| Formula | System | Functional | Remark | Highest temperature of the ALD window (scanned from 50 to 400 °C) [°C] |
|---|---|---|---|---|
| thermal ALD of Rh on Rh(111) using RhH(CO)4 and H2O2 | doses: 10 Pa for 2 s then 100 Pa for 10 s, with 5 s purges | a mean-field microkinetic model on rev-vdW-DF2 (worse than guessing on published processes) | this model missed its lab check; the model has no sink for the precursor's carbon, so any that stays limits growth; no sign that the precursor is stable; rests on which adsorbates are assumed to crowd each other; the precursor may go on decomposing, so the real window may end far lower; the film may be impure | 75 |
| Ir thermal ALD (CpIr(CH2CHCHCH2)/purge/NH3/purge) on Ir(211) | doses: 10 Pa for 2 s then 100 Pa for 10 s, with 5 s purges | a mean-field microkinetic model on optB88-vdW//rev-vdW-DF2 (worse than guessing on published processes) | this model missed its lab check; every site acts as a step edge in the model; the precursor already loosens a ligand as it lands; the model has no sink for the precursor's carbon, so any that stays limits growth; no sign that the precursor is stable; near this end, growth that counts as self-limited may still rise with the dose | 400 |
| MoHCp(CO)3/H2O2 thermal ALD process for Mo on Mo(110) | doses: 10 Pa for 2 s then 100 Pa for 10 s, with 5 s purges | a mean-field microkinetic model on rev-vdW-DF2 (worse than guessing on published processes) | this model missed its lab check; the model has no sink for the precursor's carbon, so any that stays limits growth; no sign that the precursor is stable; saturation is unsure, as dense layers rebuild the surface; rests on which adsorbates are assumed to crowd each other; the precursor may go on decomposing, so the real window may end far lower; the film may be impure | 400 |
| thermal ALD of Ru on Ru(0001) from Ru(CH2CHCH2)2(cod), then O2 | doses: 10 Pa for 2 s then 100 Pa for 10 s, with 5 s purges, cod: 1,5-cyclooctadiene | a mean-field microkinetic model on rev-vdW-DF2 (worse than guessing on published processes) | this model missed its lab check; the model has no sink for the precursor's carbon, so any that stays limits growth; no sign that the precursor is stable; rests on which adsorbates are assumed to crowd each other; the precursor may go on decomposing, so the real window may end far lower; the film may be impure | 400 |